Simulation summary

1. NaLi2TiBr6 (P1, #1): r2SCAN+U+rVV10 enthalpy of formation -1.60 eV per atom
2. SrPtZnGe2 (I-4m2, #119): r2SCAN meta-GGA enthalpy of formation -0.63 eV per atom
3. K2NiSb2 (Cmcm, #63): r2SCAN+rVV10 enthalpy of formation -0.42 eV per atom
4. Li2MnScS4 (P2/m, #10): r2SCAN meta-GGA enthalpy of formation -1.56 eV per atom
5. Cr4ZnC2P (P-6m2): r2SCAN meta-GGA enthalpy of formation -0.08 eV per atom
6. YScV2O8 (I-4m2, #119): r2SCAN meta-GGA enthalpy of formation -3.20 eV per atom
7. MnPtGa (P-62m, #189): r2SCAN meta-GGA enthalpy of formation -0.63 eV per atom
8. Y3CoRh (P21/m, #11): r2SCAN meta-GGA enthalpy of formation -0.41 eV per atom
9. Ba2AlZrS5 (Cmc21, #36): r2SCAN+rVV10 enthalpy of formation -1.98 eV per atom
10. MgCuAu2 (P4/mmm, #123): r2SCAN meta-GGA enthalpy of formation -0.33 eV per atom
11. LaPuN2I (P21/m, #11): r2SCAN meta-GGA enthalpy of formation -1.68 eV per atom
12. Y2Co2O7 (R-3, #148): r2SCAN+U enthalpy of formation -2.31 eV per atom